Calculated properties

1. reaction of W(CH3)6 with N2H4 to form W(NH2NH)(CH3)5 and CH4 in the gas phase: transition-state theory with Eckart tunneling on PBE0-D3(BJ)//ωB97X-D3(BJ) (remark: the same calculation in ωB97M-V missed its lab check on rates) log10 of the rate constant in cm³ molecule⁻¹ s⁻¹ (100 °C, high-pressure limit) -24.1, log10 of the rate constant in cm³ molecule⁻¹ s⁻¹ (200 °C, high-pressure limit) -22.5, log10 of the rate constant in cm³ molecule⁻¹ s⁻¹ (300 °C, high-pressure limit) -21.4, log10 of the rate constant in cm³ molecule⁻¹ s⁻¹ (400 °C, high-pressure limit) -20.6
2. O vacancy filled by one H in amorphous In-Sn-Zn oxide, In:Sn:Zn atomic ratio 4:1:1: HISS (remark: a learned potential made the glass; not checked against measurements; in r2SCAN it would probably ionise first at some sites) standard deviation over sites of the lowest single-hop barrier (charge +1, H moves among the metals) 0.67 eV, standard deviation over sites of the lowest single-hop barrier (charge +1, from H on metal to a hydroxyl) 0.41 eV
3. thermal ALD of Ni2Al3 on Al-terminated Ni2Al3(10-11) from Ni(iPr-amd)2, then Al(CH3CH(CH2)CH3)3, doses: 10 Pa for 2 s then 100 Pa for 10 s, with 5 s purges, iPr-amd: N,N'-diisopropylacetamidinate: a mean-field microkinetic model on optB88-vdW//rev-vdW-DF2 (worse than guessing on published processes) (remark: this model missed its lab check; the precursor already loosens a ligand as it lands; the model has no sink for the precursor's carbon, so any that stays limits growth; saturation is unsure, as dense layers rebuild the surface; growth, with solid AlN favoured; the co-reactant alone keeps depositing its own metal) net Al growth per cycle (200 °C) 0.47 atoms/nm², net Ni growth per cycle (200 °C) 0.30 atoms/nm²
4. polar orthorhombic (Pca21) HfO2 with Sr on 3.12% of the cation sites, compensating vacancies on 1.56% of the O sites and uncompensated vacancies on 1.56% of the O sites, stress-free, one quasi-random Hf31SrO62 cell, uniform polarization reversal with the polar and spacer layers swapping roles: r2SCAN+rVV10 (remark: this method missed its lab check; another path to the same state is lower; real films switch at far lower fields) intrinsic coercive field from the path's steepest slope (forward) 16.7 MV/cm, intrinsic coercive field from the path's steepest slope (backward) 14.4 MV/cm
5. monoclinic hafnium oxide [No. 14], Sn_Hf–Ti_Hf center, charge +1, spin 1/2, about C1 symmetry, nucleus: Ti with 7 O at 1.89 to 2.24 Å, part of the defect, 2.06 Å from the atom with the most spin: PBEsol on HSE06 geometries net spin on the atom (in its Voronoi cell) -0.027 electrons
6. rutile tin dioxide [No. 136], V_O, net spin 0 μB at charge +2 and 1 μB at charge +1: HISS + one-dimensional multiphonon theory with HSE06 coupling (remark: from an extrapolated curve; near or past the s-wave limit, so it only shows fast capture; such values missed their lab check badly, and real capture can be far faster) direct multiphonon capture cross-section at 300 K (electron capture at charge +2) 6.7e-12 cm²
7. bare Pt(111) surface, ordered monolayer of the sulfonic acid C12H26O3S (R-SO3H → RSO3* + ½ H2, R = dodecyl), 5 molecules per nm², 1 per cell: BEEF-vdW on rev-vdW-DF2 geometries (remark: not checked against measurements) work function of the uncoated surface 5.92 eV
8. Al2SiO5 glass, reaction Si-O + H2 → Si-H + H-O of one molecule with one Si-O bond, at one 1.61 Å bond picked as typical, with the attacked Si bonded to 4 O, and the leaving O to 2 Si at an angle of 144° to the bond: rev-vdW-DF2 on r2SCAN+rVV10 geometries (remark: the same calculation in r2SCAN+rVV10 missed its lab check on reaction energies; a learned potential made the glass; the search is unsure in glasses with a metal) reaction energy (from the free gas and the empty glass, negative if favourable) 1.37 eV
9. amorphous In-Ga-Zn oxide (In:Ga:Zn = 1:1:4), Ga atom (bonded to 4 O; to 5 O without the defect; 3.96 Å from the defect) at an O vacancy (charge +2; the missing O was bonded to 4 Zn; nearest metals Zn at 1.9 Å, Zn at 2.0 Å, Zn at 2.2 Å, Zn at 2.5 Å and Zn at 3.4 Å): HSE06 on r2SCAN geometries (remark: such values missed their lab check; a learned potential made the glass; includes a lasting rearrangement of the glass) quadrupole coupling C_Q of ⁷¹Ga -19.0 MHz
10. reaction Ru(cyclo[C(CHCH3)CHCHCHCH])(dmpd)* → Ru(dmpd)* + cyclo[C(CHCH3)CHCHCHCH]* on Ru(0001), dmpd: 2,4-dimethylpentadienyl: harmonic transition-state theory on r2SCAN+rVV10//rev-vdW-DF2 (remark: the same calculation in rev-vdW-DF2 missed its lab check on barriers) log10 of the backward rate constant in s⁻¹ (300 °C, per site at unit coverages) 2.9
11. clean (10-10) surface of AlN, surface Al atom (bonded to 3 N, and to F of the adsorbate; 0.1 Å above the adsorbate-free surface's top heavy atom; one of 2 alike) beside reacted BF3 (split into BF2 (on Al and N) and F (on Al)), coverage 1.08 per nm²: r2SCAN on r2SCAN+rVV10 geometries (remark: other products may be lower) Bader charge of Al (ground state) 2.44 e, Bader charge of Al (with the core hole, counting its charge) 2.80 e, range of the initial-state Al 2p3/2 shifts over the like atoms (highest less lowest) 0.07 eV
12. polar o-HfO2 co-doped on the cation sublattice with Sr (6.25%) and W (6.25%), stress-free, one quasi-random Hf28Sr2W2O64 cell, single domain, axis 1 the long one and 3 along the polarization as counted from fluorite: DFT-LDA (remark: not checked against measurements) elastic constant C11 380 GPa, elastic constant C22 388 GPa, elastic constant C33 369 GPa, elastic constant C23 136 GPa, elastic constant C13 126 GPa, elastic constant C12 156 GPa
13. N vacancy with added OH near the interface of Si3N4 on the polar faces of GaN, 1.2 Å into the amorphous Si3N4 from interface 1, the Ga face, (0001), of GaN against Si3N4: TASK (remark: one site in one model; shallow levels aren't counted; the passivant doesn't stay bonded at the defect) stable charge with the Fermi level at the VBM of GaN 2 e, stable charge with the Fermi level at the CBM of GaN 0.00 e
14. hexafluoroacetylacetone (enol) adsorbed on bare bixbyite In2O3(111), coverage 0.56 per nm², intact: r2SCAN+rVV10 deformation energy of the surface 1.24 eV, deformation energy of the adsorbate 2.29 eV, interaction energy of the deformed adsorbate and surface -5.94 eV, nonlocal dispersion term of the adsorption energy -0.64 eV
15. amorphous In-Ga oxide (In:Ga = 1:1), O atom (bonded to 3 Ga; 3.76 Å from the defect) at interstitial H (charge +1; as a hydroxyl; nearest metals Ga at 2.4 Å, Ga at 2.5 Å, Ga at 2.5 Å, Ga at 2.6 Å and In at 3.2 Å): r²SCAN (remark: not checked against measurements; a learned potential made the glass; without the cell's charged background, about 0.2 eV higher per unit of positive charge; with the core hole its sign may differ) initial-state O 1s binding-energy shift (relative to its element's mean in the defect-free film) -0.06 eV, initial-state O 1s binding-energy shift (relative to the same atom without the defect) 0.18 eV
16. gallium antimonide-I, O_Sb, charge -1, O relaxed off the site, no free-carrier scattering, 1e20 defects/cm³: PBEsol (partly with r2SCAN force constants) + T-matrix and Boltzmann transport (remark: the same calculation in r2SCAN missed its lab check on dopants that give free carriers; the defect's scattering is probably a little low; from a small supercell, whose images affect the defect strongly; the host's gap nearly or wholly closes in this functional; sensitive to a small gap between the defect's levels) reduction of the lattice thermal conductivity at 300 K 68 %, added thermal resistivity at 300 K 70 m K/kW
17. Al vacancy near the interface of Si3N4 on the polar faces of Al0.25Ga0.75N, 5.8 Å into the Al0.25Ga0.75N from interface 1, the metal face, (0001), of Al0.25Ga0.75N against Si3N4, at a site bonded to 4 N: HSE (remark: one site in one model; the defect moves or rebonds away from this site; this method missed its lab check) isotropic N-14 hyperfine coupling of the atom with the most spin (charge state +2) 66.7 MHz
18. shorted metal-ferroelectric-metal structure of Pca2_1 ZrO2(001) with W(110) as top and bottom electrodes, 8 cation planes thick, bcc W strained to fit the film, abrupt single-domain model, polarization counted from cubic fluorite, with 1 O added for each outermost cation at its top interface, polarized toward the top interface: PBEsol on r2SCAN+rVV10 geometries (remark: not checked against measurements) out-of-plane electric field in the film (negative if it opposes the polarization) -1.1 MV/cm
19. Al(CH3)2Cl(ads) → Al(CH3)2(ads) + Cl(ads) on Al-terminated NiAl(100): rev-vdW-DF2 (remark: this method puts whole depositions too far uphill) reaction energy (each species adsorbed separately) -0.19 eV
20. metathesis reaction RuH(O)F3 + SiH4 → RuH2(O)F2 + SiH3F in the gas phase: ωB97X-D3(BJ) (remark: a species has a lower, rearranged form) activation entropy at 298 K and 1 bar (from separated reactants, singlet path) -149.0 J/(mol K), zero-point contribution to the activation enthalpy (from separated reactants, singlet path) 5.8 kJ/mol
21. magnesium-doped InAlP2 (P-4m2) containing 6.8×10²⁰ cm⁻³ of substitutional Mg_Al (6.25% of that sublattice), ordered alloy, periodic array of neutral dopants, at the undoped r2SCAN lattice, no spin-orbit coupling: r²SCAN (remark: not checked against measurements) band velocity relative to the undoped band's (corrected for the array's band folding, at the Fermi surface) 0.97, spectral weight kept by the unfolded band (at the Fermi surface) 93 %, share of the band on Mg (at the Fermi surface) 0.4 %, share of the band on the replaced atom before doping (at the Fermi surface) 0.3 %
22. 4H-SiC [P63mc], Mg on Si's site next to Sc on Si's site, 4H polytype, charge 0, spin 3/2, on the hexagonal site of Si and the quasi-cubic site of Si, about Cs symmetry, nucleus: Sc with 4 C at 2.10 to 2.15 Å, part of the defect, 2.1 Å from the atom with the most spin: r2SCAN on HSE06 geometries (remark: transition-metal guests' couplings missed their lab check; the ground state is unsure) isotropic ⁴⁵Sc hyperfine coupling a 14.3 MHz, axial ⁴⁵Sc hyperfine coupling b (A∥ = a + 2b) 7.96 MHz
23. amorphous multicomponent oxide with In, Ga and Zn cations in a mole ratio of 2:1:3, O atom (bonded to 2 In and 2 Zn; 3.45 Å from the defect) at interstitial H (charge -1; as a hydroxyl; nearest metals Zn at 2.6 Å, Zn at 2.6 Å, In at 2.6 Å, In at 2.8 Å and In at 2.8 Å): HSE06 on r2SCAN geometries (remark: such values missed their lab check; a learned potential made the glass; it may ionize in a larger cell; metals trap two of the electrons, and in HSE06 such forms are almost never as stable as charge +1; includes a lasting rearrangement of the glass; the sign means little, as η is near 1) quadrupole coupling C_Q of ¹⁷O -1.68 MHz
24. Ge–Si bond oxidation in GeH(OH)2-SiH3 (SiGe model cluster) by aqueous ClO⁻, 3 further explicit waters, etchant at 1 mol/L, multistep oxidation: ωB97M-V/C-PCM//B3LYP-D4 (remark: this method missed its lab check; only the oxidant's O transfer was searched, and its Cl transfer may be much faster; ωB97M-V's barriers for Ge and SiGe are far above those from measured etch rates) Gibbs energy barrier at 25 °C (largest rise from the reactants or any minimum reached first) 41.4 kJ/mol, log10 of the Eyring rate per bond in s⁻¹ (25 °C, 1 mol/L of etchant) 5.5
25. parallel bilayer of CdI2-type ZnBr2 in AbC CaB stacking, sites lettered from the bottom, anions in capitals: rev-vdW-DF2 (remark: not checked against measurements; sensitive to the choice of valence shells) energy relative to AbC AbC stacking 53.32 meV per unit cell, interlayer spacing between the facing atomic planes 3.808 Å
26. reaction Co(CO)3(NO)(g) → Co(s) + 3 CO(g) + NO(g): RPBE//rev-vdW-DF2 (remark: this method missed its lab check, putting depositions too far uphill) electronic reaction energy 3.52 eV, reaction free energy with each gas at 1 bar (200 °C) 1.32 eV, reaction free energy with each gas at 1 bar (300 °C) 0.90 eV, reaction free energy with each gas at 1 bar (400 °C) 0.49 eV
27. amorphous ternary oxide containing gallium and zinc in a mole ratio of 2 to 1, Ga atom (neighbours O at 1.84, 1.85 and 1.91 Å; H at 1.57 Å; nearest metal Zn at 2.96 Å; 1.57 Å from the defect) at interstitial H (charge -1; as H on metal; nearest metals Ga at 1.6 Å, Ga at 2.7 Å, Zn at 2.8 Å, Zn at 3.0 Å and Ga at 3.0 Å): HSE06 on r2SCAN geometries (remark: such values missed their lab check; a learned potential made the glass; usually not the lowest form at this charge; includes a lasting rearrangement of the glass) quadrupole coupling C_Q of ⁷¹Ga 22.8 MHz, field-gradient asymmetry η 0.47
28. a free-standing (011) film of 8 cation layers cut from polar orthorhombic (Pca21) Hf0.5Zr0.5O2, polar axis c, Hf and Zr in alternate planes, at -1.5% biaxial strain, bare: one-shot HSE06 on r2SCAN+rVV10 orbitals and geometries (remark: not checked against measurements; it may have no barrier to the lower form; only metastable; the k-mesh can miss a band edge) electron affinity (from the bulk band edge, polarization's positive face) 0.23 eV, electron affinity (from the bulk band edge, polarization's negative face) 2.26 eV
29. amorphous Ga-Zn oxide (Ga:Zn = 1:1), O atom (of a hydroxyl; neighbours Ga at 1.88 Å (which has 4 O), Zn at 2.00 Å (5 O); H at 0.966 Å; 0.97 Å from the defect) at interstitial H (charge +1; as a hydroxyl; nearest metals Ga at 2.4 Å, Zn at 2.4 Å, Ga at 3.0 Å, Zn at 3.1 Å and Zn at 3.5 Å), 1 eV broadening, energy scale calibrated to ZnO's measured peak: LAK with a full core hole on r2SCAN geometries (remark: not checked against measurements; a learned potential made the glass) peak cross-section of the O K-edge absorption (the only peak) 1.47 Mb
30. reaction of GeCl3NH2 with NH3 to form GeCl2(NH2)2 and HCl in the gas phase: CCSD(T)//ωB97X-D3(BJ) (remark: the same calculation in ωB97M-V missed its lab check on activation energies; its basis overbinds saddles with such heavy atoms, so the barrier is probably too low) activation enthalpy at 298 K (from separated reactants, singlet path) 33.7 kJ/mol
31. h-BN [P63/mmc], C on B's site next to N on B's site, at the measured lattice, charge 0, spin 1/2, about C1 symmetry: PBEsol on HSE06 geometries net spin on all the B atoms 0.17 electrons, net spin on all the C atoms 0.04 electrons, net spin on all the N atoms 0.79 electrons
32. gas-phase abstraction Sc(Me-amd)Cp2 + OH → Sc(CH3NC(CH2)NCH3)Cp2 + H2O, Me-amd: N,N'-dimethylacetamidinate: PW6B95-D3(BJ)//ωB97X-D3(BJ) (remark: the same calculation in ωB97M-V missed its lab check on activation energies) activation enthalpy at 298 K (from separated reactants, doublet path) -13.2 kJ/mol